Y2IrGe2 in C2/m, (001) face, outermost layer YGe, subsurface YIr by r2SCAN meta-GGA => outer atoms move out from slab middle (Y) -0.01 Å, outer atoms move out from slab middle (Ge) -0.02 Å
RbNaO in P4/nmm, (101) surface, ending in Rb over Na by r2SCAN meta-GGA => outer atoms move out from slab middle (Rb) -0.08 Å
LaIr4B4 in P42/n, (100) face, outermost layer half a layer of La, subsurface Ir by r2SCAN meta-GGA => outer atoms move out from slab middle (La) -0.26 Å
BaAu2Sn2 in P4/nmm, (100) surface, ending in BaAu2Sn2 over BaAu2Sn2 by r2SCAN meta-GGA => outer atoms move out from slab middle (Ba) -0.07 Å, outer atoms move out from slab middle (Au) -0.19 Å